SrCd [Pm-3m], calcium atom occupying a strontium lattice site, 1 in 16 | DFT (r2SCAN) | ΔE_sub: 0.02 eV
ordered Sn0.5Ge0.5Se [Pmn2_1], chlorine atom occupying a selenium lattice site (next to 3 Ge), 1 in 16 | rVV10 (remark: doubtful) | ΔE_sub: -0.11 eV
Cd2HgSTe2 [P3m1], bromine atom occupying a tellurium lattice site (next to 1 Cd and 3 Hg), 1 in 8 | DFT (LDA) (remark: doubtful: it includes the strain energy of another functional's geometry) | ΔE_sub: -0.20 eV
zinc silicate phase II, indium atom occupying a silicon lattice site, 1 in 4 | DFT-PBE (remark: doubtful: it includes the strain energy of another functional's geometry) | ΔE_sub: 6.67 eV
Hf5C3N2 [C2/m], O substituting for C (site 1 of 2), 1 in 9 | DFT (r2SCAN) (remark: doubtful) | ΔE_sub: -3.30 eV
ordered Ge2.5Si0.5N4 [R-3m], boron atom occupying a germanium lattice site (4-fold site), 1 in 10 | MACE-MPA-0 (machine-learned potential) | ΔE_sub: 0.71 eV
Ti2NbAl9 [C2/m], Sn substituting for Al (site 1 of 4), 1 in 18 | DFT-PBE (remark: doubtful: it relaxed to a cell whose proportions differ from the given one's by over 8%) | ΔE_sub: 0.77 eV
indium fluoride [R-3c], tin atom occupying an indium lattice site, 1 in 8 | DFT-PBE | ΔE_sub: 1.05 eV